DFT-r2SCAN run on TiTaNbIr (F-43m) finished: electronic density of states near the Fermi level (within about 0.2 eV) = 0.762 states/eV per atom, mean Fermi speed = 3.619 10⁵ m/s